First-principles data

[HSE06 (relaxed in HSE06)] one N atom replacing one O atom in a-InGaZnO4 cooled at a rate of 270 K ps⁻¹, at an O site originally bonded to Ga at 1.83 Å, Ga at 1.99 Å, In at 2.21 Å, In at 2.45 Å (remark: a learned potential made the glass; not checked against measurements, and a related check on crystals missed; one site in one model; may include the glass's own relaxation): effective correlation energy U_eff = -0.15 eV
[transition-state theory on r2SCAN+rVV10] model SiOCH: methylated a-SiO2, 2.8 Si-CH3 nm⁻², 1.4 OH nm⁻², 1,2-ethanedithiol adsorbed, 1.45 nm² cell (remark: not checked against measurements; one patch of a glass that a learned potential made; the slab may have a lower form): Arrhenius E_a for molecular desorption at 250 °C = 0.68 eV, log10(A_des / s⁻¹) for molecular desorption at 250 °C = 16.3, common logarithm of k_des in s⁻¹ for the molecularly adsorbed species leaving intact at 150 °C = 8.2, common logarithm of k_des in s⁻¹ for the molecularly adsorbed species leaving intact at 250 °C = 9.8, common logarithm of k_des in s⁻¹ for the molecularly adsorbed species leaving intact at 350 °C = 10.8, common logarithm of k_des in s⁻¹ for the molecularly adsorbed species leaving intact at 450 °C = 11.5
[binary-encounter-Bethe (BEB) theory on Hartree-Fock orbitals with an ωB97M-V threshold] gaseous SeMe(CF3), name: methyl(trifluoromethyl)selenium (remark: not checked against measurements): total electron-impact ionization cross section at the peak = 10.4 Å², electron energy at which the ionization cross section peaks = 88 eV
[transition-state theory on rev-vdW-DF2//r2SCAN+rVV10] clean (100) surface of TiN, MoO2Cl2 adsorbed on a full inhibitor layer of pivalic acid (bound by tBuCOOH → C5H9O2* + ½ H2; 3.9 per nm²), less one molecule per cell,, 1.78 nm² cell (remark: not checked against measurements; it binds more strongly between the inhibitors; the adsorbed precursor is ionized, so this holds only at about one per cell; with estimated vibrations): Arrhenius E_a for molecular desorption at 400 °C = 0.46 eV, common logarithm of k_des in s⁻¹ for the molecularly adsorbed species leaving intact at 250 °C = 12.0, common logarithm of k_des in s⁻¹ for the molecularly adsorbed species leaving intact at 400 °C = 13.0
[rev-vdW-DF2] elementary step AlClI* → AlCl* + I* at the Al/Co-terminated (110) surface of CoAl: aluminum-iodine distance in the activated complex (bond being broken) = 4.29 angstrom, magnitude of the imaginary vibrational wavenumber at the saddle point, slab kept rigid = 40 cm^-1, net atomic Bader charges summed over the adsorbate in the transition state = 0.41 e, ZPE difference between transition state and initial state = -0.01 eV
[CCSD(T)//ωB97X-D3(BJ)] the gas-phase dissociative electron attachment e⁻ + BMe2(iPr) → BMe2 + iPr⁻ (remark: not checked against measurements): thermochemical threshold at 0 K = 4.34 eV
[ωB97M-V/C-PCM//B3LYP-D4] aqueous cleavage of the Ti-N bond of Ti(OH)3-NHTi(OH)3 (a cluster model of the oxidised surface of a nitride of Ti) by two HF, 3 further explicit waters, etchant at 1 mol/L, its parts already together, a path on which the metal first binds the new group (remark: this method missed its lab check; the change with temperature is unreliable; rough, as its top isn't a saddle; the metal has fewer neighbors than in many solids, so may react far more easily than its film; the metal may hold too few waters; ωB97M-V's barriers on metals are below measured ones; forms with a further bridge, which can be much lower, were left out): common logarithm of the transition-state theory (TST) rate per bond per second with 1 molar pre-associated etchant at 80 °C = 7.1
[r2SCAN+rVV10] antiparallel bilayer of PtS2 on GaS sliding from AbbA BaC to AbbA CbA stacking, sites lettered from the bottom, anions in capitals, strained to a common lattice (remark: not checked against measurements; the shear stress is rough): peak interlayer shear stress (out of AbbA CbA stacking) = 371 MPa